monoclinic BiSbSeTe2 (Cm) by LAK (remark: doubtful: it includes the strain energy of another functional's geometry) => energy relative to the C2/m order with 56% unlike pairs 3.061 meV/atom